Task: estimate the CAM-B3LYP result for Ga2TeSe4 (space group I4/m) ([001] axis strained uniaxially by +2%).
Answer: volume 29.2 Å³/atom

Task: estimate the GGA-PBEsol result for Sc3PbO (space group Pm-3m).
Answer: volume 17.3 Å³/atom